Within DFT-PBEsol, Cu₂HgZrSe₂Te₂ (No. 42) is found to have a ΔE_f of -0.35 eV atom⁻¹. Sr₅MgO₆ (No. 12) was studied in rigid-ion Morse (force field), where its Voigt–Reuss–Hill shear modulus equals 43.57 GPa, its E_Hill equals 110.7 GPa, its isotropic Poisson ratio (VRH) equals 0.271, its polycrystalline longitudinal sound velocity equals 5.320 km s⁻¹, its v_t (polycrystal) equals 2.983 km s⁻¹ and its θ_D^el equals 394.1 K.